Calculated properties

| compound | case | theory | remark | result |
|---|---|---|---|---|
| *CH$_{2}$CHCHCH$_{2}$ + *O → *CH$_{2}$CHCHCH + *OH on Ir(100) | - | harmonic transition-state theory on r2SCAN+rVV10//rev-vdW-DF2 | the same calculation in rev-vdW-DF2 missed its lab check on barriers | log10 k$_{fwd}$ (s⁻¹ per site, unit coverages) at 200 °C 4.7; log10 k$_{fwd}$ (s⁻¹ per site, unit coverages) at 300 °C 6.0; log10 k$_{fwd}$ (s⁻¹ per site, unit coverages) at 400 °C 7.0; log10(k$_{rev}$/s⁻¹) at 300 °C, per site at unit coverages 2.7 |
| reaction Rh(acac)(cod)* → Rh(acac)* + cod* on Rh(111) precovered with 7.6 O per nm² | 1.57 nm² cell, acac: acetylacetonate, cod: 1,5-cyclooctadiene | harmonic transition-state theory on rev-vdW-DF2 | this method missed its lab check on clean surfaces' barriers; the layer rearranges into a higher form than its reference, and a lower one may exist; the layer has a lower arrangement that the search missed; the search may have missed a lower arrangement of the layer; only an estimate, as no saddle converged; may be too fast, as any rise to the separated fragments isn't counted | log10 of the forward rate constant in s⁻¹ at 200 °C -1.0; log10 of the forward rate constant in s⁻¹ at 300 °C 1.6; log10 of the forward rate constant in s⁻¹ at 400 °C 3.4 |
| dissociation of adsorbed CH$_{4}$ into adsorbed CH$_{3}$ and H on Mo/Si-terminated tetragonal MoSi$_{2}$(110) | - | harmonic transition-state theory on optB88-vdW//rev-vdW-DF2 | the same calculation in rev-vdW-DF2 missed its lab check on barriers | log10 of the forward rate constant in s⁻¹ at 200 °C 2.6; log10 of the forward rate constant in s⁻¹ at 300 °C 4.2; log10 of the forward rate constant in s⁻¹ at 400 °C 5.4; log10(k$_{rev}$/s⁻¹) at 300 °C, per site at unit coverages 8.7; log₁₀ of the surface reaction probability per collision from the gas phase at 300 °C -7.3 |
| CH$_{3}$CH$_{2}$OH* → CH$_{2}$CH$_{2}$OH* + H* on Mo(110) already carrying 8.9 × 10¹⁴ Cl adatoms/cm² | supercell area of 1.12 nm² | harmonic transition-state theory on r2SCAN+rVV10//rev-vdW-DF2 | the same calculation in rev-vdW-DF2 missed its lab check on clean surfaces' barriers; the layer rearranges into a higher form than its reference, and a lower one may exist | log10 of the forward rate constant in s⁻¹ at 200 °C -5.6; log10 of the forward rate constant in s⁻¹ at 300 °C -2.7; log10 of the forward rate constant in s⁻¹ at 400 °C -0.7; log10(k$_{rev}$/s⁻¹) at 300 °C, per site at unit coverages 7.8; log10 of the probability of reaction per impinging gas molecule at 300 °C, provided the layer does not block it -15.6 |
| the reaction Al(CH3)2Cl* → Al(CH3)2* + Cl* on Al/Ru-terminated RuAl(110) | - | harmonic transition-state theory on RPBE//rev-vdW-DF2 | it probably has a faster way to split; no saddle, as the path falls straight to the products | log10 of the forward rate constant in s⁻¹ at 200 °C 11.0; log10 of the forward rate constant in s⁻¹ at 300 °C 11.2; log10 of the forward rate constant in s⁻¹ at 400 °C 11.4; log10(k$_{rev}$/s⁻¹) at 300 °C, per site at unit coverages 10.7; log₁₀ of the surface reaction probability per collision from the gas phase at 300 °C -0.2 |
| reaction Ru(cyclo[C(CH(CH3)2)CHCHC(CH2)CHCH])* → Ru* + cyclo[C(CH(CH3)2)CHCHC(CH2)CHCH]* on Ru(0001) | - | harmonic transition-state theory on rev-vdW-DF2 | this method missed its lab check on barriers; an adsorbate's ring lies on the surface, and has nearly left its metal | log10 of the forward rate constant in s⁻¹ at 200 °C 9.4; log10 of the forward rate constant in s⁻¹ at 300 °C 10.0; log10 of the forward rate constant in s⁻¹ at 400 °C 10.4 |
| the reaction Al(CH3)3Cl* → Al(CH3)2Cl* + CH3* on Al-terminated NiAl(100) | - | harmonic transition-state theory on rev-vdW-DF2 | this method missed its lab check on barriers; a bond is so stretched that an adsorbate may be little more than its pieces | log10 of the forward rate constant in s⁻¹ at 200 °C 11.6; log10 of the forward rate constant in s⁻¹ at 300 °C 11.7; log10 of the forward rate constant in s⁻¹ at 400 °C 11.7 |